According to ωB97M-V//r2SCAN+rVV10, Hf(MeCp)2Me(OMe) adsorbed on amorphous SiO2 with 4.1 F per nm² (coverage 0.69 per nm², intact) (remark: not checked against measurements; partly dissociated, with a bond stretched by over 18%; one small patch, and a learned potential made the glass; the surface is metastable, as it has a lower form) has an adsorbate binding energy Eb (more negative = stronger binding) of -1.01 eV.

According to DFT-r2SCAN, a Ga atom (bonded to 5 O at 1.83 to 2.05 Å) in amorphous oxide of In and Ga in the atomic ratio 2:1 (defect-free, quenched sample 1) (remark: such values missed their lab check; a learned potential made the glass; the sign means little, as η is near 1) has a C_Q(⁷¹Ga) of 13.1 MHz and a quadrupole asymmetry parameter η of 0.90.

According to transition-state theory on r2SCAN+rVV10, the reaction Si-H* + AsH3 → Si-AsH2* + H2 on Si(100) (2×1) reconstructed surface with every dimer atom capped by one H (1.18 nm² cell, gas at 10 Pa) (remark: this method missed its lab check on sticking probabilities; with estimated vibrations) has a log10 of the pre-exponential factor for the reaction from the adsorbed state in s⁻¹ at 250 °C of 12.0 and a lg(k/s⁻¹) for the reaction starting from the adsorbed state, 250 °C of -6.7.

According to ωB97X-D3(BJ), gaseous GeCl3Br⁻ (doublet, anion of: bromotrichlorogermane) has a highest Hirshfeld-partitioned spin population at a single Cl center of 0.21 and a Br Hirshfeld spin population of 0.30.